{"compound": "entrance-channel complex of the gas-phase Hf(NH2)2F2 + NH3 → Hf(NH2)3F + HF protolysis", "system": "multiplicity: singlet", "method": "PBE0-D3(BJ)//ωB97X-D3(BJ)", "remark": "not checked against measurements", "enthalpy at 298 K relative to the separated reactants [kJ/mol]": -73.9}
{"compound": "entrance complex for the Ga(CH3CH)(C2H5)2 + HBr abstraction channel of the gas-phase Br + Ga(C2H5)3 reaction", "system": "doublet spin state", "method": "PBE0-D3(BJ)//ωB97X-D3(BJ)", "remark": "not checked against measurements", "enthalpy at 298 K relative to the separated reactants [kJ/mol]": -162.0}
{"compound": "intermediate complex on the reactant side of the transition state for the gas-phase insertion HfI4 + SiHCl → Hf(SiHClI)I3", "system": "multiplicity: singlet", "method": "ωB97M-V//ωB97X-D3(BJ)", "remark": "not checked against measurements", "enthalpy at 298 K relative to the separated reactants [kJ/mol]": -73.6}
{"compound": "the reactant complex of the gas-phase abstraction Cu(iPr-amd) + O → Cu(CH3CH(CH3)NC(CH3)NC(CH3)CH3) + OH", "system": "triplet; iPr-amd: N,N'-diisopropylacetamidinate", "method": "r2SCAN-D4//ωB97X-D3(BJ)", "remark": "not checked against measurements", "enthalpy at 298 K relative to the separated reactants [kJ/mol]": -326.4}
{"compound": "product complex of the vapor-phase ligand redistribution PtH3F3 + AlH3 → PtH4F2 + AlH2F", "system": "triplet spin state", "method": "PBE0-D3(BJ)//ωB97X-D3(BJ)", "remark": "not checked against measurements; a species has a lower, rearranged form; strong spin-orbit coupling is left out", "enthalpy at 298 K relative to the separated reactants [kJ/mol]": -647.8}
{"compound": "reactant complex of the gas-phase reaction Ru(acac)2(CO)2 + C6H5OH → Ru(OC6H5)(acac)(CO)2 + Hacac", "system": "singlet; second reactant: a molecular model of a phenolic hydroxyl; surface modeled: an oxidised carbon mask, or a resist; Hacac: acetylacetone (enol), acac: acetylacetonate", "method": "r2SCAN-D4//ωB97X-D3(BJ)", "remark": "not checked against measurements", "enthalpy at 298 K relative to the separated reactants [kJ/mol]": -46.1}
{"compound": "entrance-channel complex of the gas-phase Ga(CH3)3 + PH3 → Ga(CH3)2(PH2) + CH4 protolysis", "system": "multiplicity: singlet", "method": "ωB97M-V//ωB97X-D3(BJ)", "remark": "not checked against measurements", "enthalpy at 298 K relative to the separated reactants [kJ/mol]": -27.6}
{"compound": "intermediate of the gas-phase ligand exchange WOF4 + Al(N(CH3)2)3 → WO(N(CH3)2)F3 + Al(N(CH3)2)2F", "system": "singlet state, old and new bonds both present", "method": "PW6B95-D3(BJ)//ωB97X-D3(BJ)", "remark": "not checked against measurements", "enthalpy at 298 K relative to the separated reactants [kJ/mol]": -181.0}
{"compound": "intermediate complex on the reactant side of the transition state for the gas-phase insertion CuI + SiCl2 → Cu(SiCl2I)", "system": "multiplicity: singlet", "method": "PBE0-D3(BJ)//ωB97X-D3(BJ)", "remark": "not checked against measurements", "enthalpy at 298 K relative to the separated reactants [kJ/mol]": -143.7}
{"compound": "reactant complex of the gas-phase ligand exchange Rh(EtCp)(cod) + AlH3 → RhH(cod) + AlH2(EtCp)", "system": "singlet; cod: 1,5-cyclooctadiene", "method": "PW6B95-D3(BJ)//ωB97X-D3(BJ)", "remark": "not checked against measurements", "enthalpy at 298 K relative to the separated reactants [kJ/mol]": -62.1}
{"compound": "initial complex formed by CoCl2 and Si2H6 en route to Co(SiH3)Cl and SiH3Cl via gas-phase silylation", "system": "spin-3/2 state", "method": "PBE0-D3(BJ)//ωB97X-D3(BJ)", "remark": "not checked against measurements", "enthalpy at 298 K relative to the separated reactants [kJ/mol]": -44.0}
{"compound": "product complex of the vapor-phase ligand redistribution GaHF2 + BH3 → GaH2F + BH2F", "system": "multiplicity: singlet", "method": "ωB97M-V//ωB97X-D3(BJ)", "remark": "not checked against measurements", "enthalpy at 298 K relative to the separated reactants [kJ/mol]": -150.0}
{"compound": "an intermediate of the gas-phase ligand exchange CuI + Al(C2H5)3 → Cu(C2H5) + Al(C2H5)2I", "system": "singlet, with both the old and the new bonds", "method": "r2SCAN-D4//ωB97X-D3(BJ)", "remark": "not checked against measurements", "enthalpy at 298 K relative to the separated reactants [kJ/mol]": -162.7}
{"compound": "an intermediate of the gas-phase ligand exchange VCl4 + AlH(CH3)2 → VHCl3 + Al(CH3)2Cl", "system": "doublet, with both the old and the new bonds", "method": "ωB97M-V//ωB97X-D3(BJ)", "remark": "not checked against measurements", "enthalpy at 298 K relative to the separated reactants [kJ/mol]": -97.9}
{"compound": "product complex of the gas-phase ligand exchange Ir(CH2CHCH2)(CO)3 + SiH3N(CH3)2 → Ir(N(CH3)2)(CO)3 + SiH3CH2CHCH2", "system": "multiplicity: singlet", "method": "PW6B95-D3(BJ)//ωB97X-D3(BJ)", "remark": "not checked against measurements", "enthalpy at 298 K relative to the separated reactants [kJ/mol]": 60.0}
{"compound": "product complex for the gas-phase protonolysis reaction NiCl2 + HI → NiClI + HCl", "system": "triplet spin state", "method": "PBE0-D3(BJ)//ωB97X-D3(BJ)", "remark": "not checked against measurements", "enthalpy at 298 K relative to the separated reactants [kJ/mol]": -57.8}
{"compound": "the reactant complex of the gas-phase protolysis WOF4 + (CH3)3CNH2 → WO((CH3)3CNH)F3 + HF", "system": "singlet", "method": "PW6B95-D3(BJ)//ωB97X-D3(BJ)", "remark": "not checked against measurements", "enthalpy at 298 K relative to the separated reactants [kJ/mol]": -115.5}
{"compound": "intermediate complex on the reactant side of the transition state for the gas-phase insertion TaCl5 + SiHCl → Ta(SiHCl2)Cl4", "system": "multiplicity: singlet", "method": "r2SCAN-D4//ωB97X-D3(BJ)", "remark": "not checked against measurements", "enthalpy at 298 K relative to the separated reactants [kJ/mol]": -103.7}
{"compound": "entrance-channel complex of the gas-phase RhCl3 + H2O2 → Rh(OOH)Cl2 + HCl protolysis", "system": "multiplicity: singlet", "method": "r2SCAN-D4//ωB97X-D3(BJ)", "remark": "not checked against measurements; a ground state's spin is unsure", "enthalpy at 298 K relative to the separated reactants [kJ/mol]": -100.0}
{"compound": "product complex of the gas-phase ligand exchange MoO2(acac)2 + SiH2Cl2 → MoO2(acac)Cl + SiH2ClOC(CH3)(CHC(CH3)(O))", "system": "singlet; acac: acetylacetonate", "method": "PBE0-D3(BJ)//ωB97X-D3(BJ)", "remark": "not checked against measurements", "enthalpy at 298 K relative to the separated reactants [kJ/mol]": -34.9}
{"compound": "the product complex of the gas-phase ligand exchange WF6 + Ga(CH3)3 → W(CH3)F5 + Ga(CH3)2F", "system": "singlet", "method": "r2SCAN-D4//ωB97X-D3(BJ)", "remark": "not checked against measurements", "enthalpy at 298 K relative to the separated reactants [kJ/mol]": -66.2}
{"compound": "entrance-channel complex of the gas-phase WO2(NH2)Cl + NH3 → WO2(NH2)2 + HCl protolysis", "system": "multiplicity: singlet", "method": "r2SCAN-D4//ωB97X-D3(BJ)", "remark": "not checked against measurements", "enthalpy at 298 K relative to the separated reactants [kJ/mol]": -67.8}
{"compound": "the product complex of the gas-phase abstraction Pt(MeCp)(CH3)3 + O → Pt(cyclo[C(CH2)CHCHCHCH])(CH3)3 + OH", "system": "triplet", "method": "ωB97M-V//ωB97X-D3(BJ)", "remark": "not checked against measurements", "enthalpy at 298 K relative to the separated reactants [kJ/mol]": -57.0}
{"compound": "product complex of the vapor-phase ligand redistribution InF3 + Ga(CH3)3 → In(CH3)F2 + Ga(CH3)2F", "system": "multiplicity: singlet", "method": "ωB97M-V//ωB97X-D3(BJ)", "remark": "not checked against measurements", "enthalpy at 298 K relative to the separated reactants [kJ/mol]": -281.0}